Computed values

LaPt2Al2 (space group I4/mmm) was studied in r²SCAN, where its plasma energy equals 5.69 eV, its RMS Fermi velocity equals 6.20 ×10⁵ m/s, its λ × ρ_0 equals 9.91 ×10⁻¹⁶ Ω m², its smallest intraband plasma frequency equals 3.97 eV, its max. plasma freq. equals 6.38 eV and its resistivity–mean free path product along the best axis equals 7.84 ×10⁻¹⁶ Ω m².
TaCuZnGa (space group #47) was studied in r²SCAN, where its DOS at E_F with SOC equals 0.31 per eV per atom.
Within r²SCAN, ZrRhPdZn (space group #119) is found to have an absolute value of the nuclear quadrupole coupling constant of zinc of 5.21 MHz and a highest Zn NQR frequency of 1.56 MHz.
Within r2SCAN+rVV10, HfZr3S8 (space group R-3m) is found to have an E_form of -1.79 eV per atom.
Y2Ir4CuGe3 (space group #115) was studied in r²SCAN, where its Ge 4s electron count per atom (filled states) equals 1.4, its mean energy of the filled germanium 4s states measured from the Fermi level equals -9.84 eV, its Ge 4p electron count per atom (filled states) equals 2.9 and its mean energy of the filled germanium 4p states measured from the Fermi level equals -4.36 eV.
Within r²SCAN, TaP3 (space group Imm2) is found to have a λ at the reflectance dip of 570 nm and a dip reflectivity R_dip of 40 %.
NdRu2Si2 (space group #139) was studied in r²SCAN, where its Im ε_inter at ħω = 0.5 eV equals 36, its Im ε_inter at ħω = 0.75 eV equals 29, its Im ε_inter at ħω = 1 eV equals 15, its Im ε_inter at ħω = 1.25 eV equals 13, its Im ε_inter at ħω = 1.5 eV equals 10 and its Im ε_inter at ħω = 2 eV equals 16.
LaIr2GaSn (space group #129) was studied in r²SCAN, where its L* value equals 77, its CIE a* equals -1, its CIE 1976 b* coordinate equals 1 and its chroma (C*_ab) equals 1.